Calculated properties

AgC2KN2 (R-3m, No. 166), uniaxially strained by -1% along [1-100] by PET-OMAD-S (machine-learned potential) => energy relative to the unstrained cell 0.092 meV/atom, uniaxial stress, positive in tension -0.123 GPa
MgMnCoPt (P-42m) by HSE06 hybrid DFT => net moment 1.36 μB/atom
Hg2S4Se3Zn5 (R3m, No. 160) by HSE06 hybrid DFT => theoretical smallest direct gap 0.863 eV
C4GeSi4Sn (Cm, No. 8) by r2SCAN meta-GGA => lattice constant a 17.38 Å, lattice constant b 3.261 Å, lattice constant c 4.786 Å, density 4.470 g/cm³, mean distance to the nearest neighbour 1.962 Å, β of the conventional cell 105.5 °
MgOSc2Zr (P4/mmm, No. 123) by DFT-LDA (remark: doubtful: it includes the strain energy of another functional's geometry) => energy of formation -1.37 eV/atom
Bi2CuO6Pt (R3, No. 146) by DFT (PBEsol) => lattice constant a 5.648 Å, lattice constant c 13.57 Å, density 10.27 g/cm³, mean distance to the nearest neighbour 2.093 Å
CdPb4S3Se2 (R3m, No. 160), +1.5% (11-20) biaxial strain, out-of-plane dimension fixed by DFT (PBEsol) => energy relative to the unstrained cell 4.394 meV/atom, mean in-plane stress, positive in tension 1.872 GPa
CuPPt5 (P4/mmm, No. 123) by DFT (PBEsol) => density of states within about 0.2 eV of the Fermi level 0.779 states/eV per atom
Mo3SSe7Ta (Pm, No. 6) by r2SCAN+D3(BJ) => energy of formation -0.82 eV/atom
InO8Zn6 (Fm-3m, No. 225) by MACE-MPA-0 (machine-learned potential) => volume 14.5 Å³/atom
Ge2HfO8Si (Pmmm, No. 47), lattice fixed to that of Ge2TiSiO8 by DFT (PBEsol) => hole mass (harmonic mean over directions) 1.662 m_e, shear modulus (Hill average) 89.32 GPa, Young's modulus (Hill average) 244.5 GPa, Poisson's ratio (Hill average) 0.368, longitudinal speed of sound in a polycrystal 7.750 km/s, transverse speed of sound in a polycrystal 3.537 km/s
SeSnTeZn (P6_3mc, No. 186) by GLLB-SC => theoretical band gap 1.12 eV